First-principles data

Calculations on triclinic In$_{2}$Zn$_{2}$MgSe$_{6}$ (P1) with HSE06 (remark: doubtful: it includes the strain energy of another functional's geometry) yield an enthalpy of mixing ΔH$_{mix}$ from the R3 end members Zn$_{3}$In$_{2}$Se$_{6}$ and Mg$_{3}$In$_{2}$Se$_{6}$ of 1.513 meV/atom.